Compound & Space group & Case & Method & Result \\
\hline
MgIn2SnAs4 & I-42m, #121 & +1.5% biaxial strain in the (001) plane & MS2 & theoretical bandgap energy 0.37 eV \\
PbSe2 & I4/mcm, #140 & -0.75% biaxial strain in the (001) plane & PBEsol & cell volume per atom 26.0 Å³ per atom \\
Ni3Ag3O4 & R-3m, #166 & - & r²SCAN & lowest Γ-point phonon frequency excluding acoustic modes (imaginary reported as negative) 51.64 cm^-1 \\
Sr3OS2 & P-3m1 & - & GW (G0W0@r2SCAN) & theoretical bandgap energy 4.08 eV \\